DFT results

## Li₃ScBi₂ (P-3m1, no. 164)
DFT (r2SCAN) results
E_surf for the lowest-energy termination of the most easily formed face: 0.45 J/m^2

## Nb₃Al₂N (P4₁32, no. 213)
DFT (r2SCAN) results
E_surf for the lowest-energy termination of the most easily formed face: 2.18 J/m^2
work function of the most stable termination of the lowest-energy surface: 4.37 eV

## laitakarite (Bi₄Se₃)
r2SCAN+rVV10 results
E_surf for the lowest-energy termination of the most easily formed face: 0.17 J/m^2
work function of the most stable termination of the lowest-energy surface: 5.08 eV

## Sc₄NiCd₃ (P4/mmm, no. 123)
DFT (r2SCAN) results
E_surf for the lowest-energy termination of the most easily formed face: 1.12 J/m^2

## Zr₅AlSb₃ (P6₃/mcm, no. 193)
DFT (r2SCAN) results
E_surf for the lowest-energy termination of the most easily formed face: 0.69 J/m^2

## Ti₁₀Ge₃As₃ (P-62m, no. 189)
DFT-LDA results
E_surf for the lowest-energy termination of the most easily formed face: 1.38 J/m^2
work function of the most stable termination of the lowest-energy surface: 4.30 eV

## Zr₃AsTe₃ (P2₁/m, no. 11)
r2SCAN+rVV10 results
E_surf for the lowest-energy termination of the most easily formed face: 0.40 J/m^2
work function of the most stable termination of the lowest-energy surface: 4.42 eV

## V₅Au (Cmmm, no. 65)
DFT (r2SCAN) results
E_surf for the lowest-energy termination of the most easily formed face: 1.62 J/m^2